At the PBEsol level, Al₃SeS in P2/m shows a density of electronic states g(E) within roughly 0.2 eV on either side of the Fermi level of 0.179 states/eV per atom, a polycrystalline shear modulus in the Voigt-Reuss-Hill approximation of 30.43 GPa, a Hill Young's modulus EH of 73.79 GPa, a Poisson's ratio (Hill) of 0.213, a vL (polycrystal) of 5.016 km s⁻¹ and a transverse acoustic velocity vT in polycrystalline form of 3.031 km s⁻¹. According to HISS, Ta5Fe in Cmmm has a density of electronic states g(E) within roughly 0.2 eV on either side of the Fermi level of 0.594 states/eV per atom. At the r2SCAN level, TiNH in F4̄3m (constrained to the ZrNH lattice) shows a minimum optical phonon frequency ω_min at the Γ point (imaginary modes negative) of -317.7 cm⁻¹. According to PBEsol+D3, Li₄BaN₂ in I4₁/amd has a me* of 0.29 m₀. According to PBEsol, RbInF₂Cl₂ in P4/mmm has a total (electronic + ionic) dielectric constant of 8.1. At the HSE06 level, hafnium(IV) selenide (HfSe₂) in Pca2₁ shows a minimum optical phonon frequency ω_min at the Γ point (imaginary modes negative) of 61.82 cm⁻¹. At the HSE06 level, BaCaAgAuBi₂ in C2/m (remark: doubtful: it includes the strain energy of another functional's geometry) shows a ΔH_mix relative to BaCaAu₂Bi₂ (P3̄m1) and BaCaAg₂Bi₂ (P3̄m1) of 5.346 meV per atom. At the PBEsol level, KInMoWO₈ in P3m1 shows an average volume per atom of 17.9 Å3/atom. According to HSE06, strontium nitride fluoride (Sr₂NF) in R3̄m has a computed band gap of 2.59 eV. At the vdW-DF2 level, NiPdCu₈In₂ in Immm shows a computed band gap of 0.00 eV. At the r2SCAN level, GaAl₃N₃P in Amm2 shows a minimum optical phonon frequency ω_min at the Γ point (imaginary modes negative) of 114.9 cm⁻¹. At the r2SCAN level, germylpotassium (KGeH₃) in R3m shows a formation energy of -0.13 eV atom⁻¹.